Computed values

hybrid DFT (HSE06) run on SrSnO3 (strontium tin oxide) in Cmcm, Si substitutional on Sn, 1 in 6 (remark: doubtful: it includes the strain energy of another functional's geometry) finished: energy of substitution = -1.73 eV